| crystal | symmetry | case | theory | result |
|---|---|---|---|---|
| HfVNi$_{2}$ | P4/mmm | - | DFT (PBE) | density of states at the Fermi level 1.389 states/eV per atom; mean Fermi velocity 2.479 10⁵ m/s |
| BaRbFe$_{4}$As$_{4}$ | Cmmm | spin-paired calculation | DFT (PBE) | density of states at the Fermi level 0.864 states/eV per atom; energy relative to the ferromagnetic start 4.49 meV per Fe atom |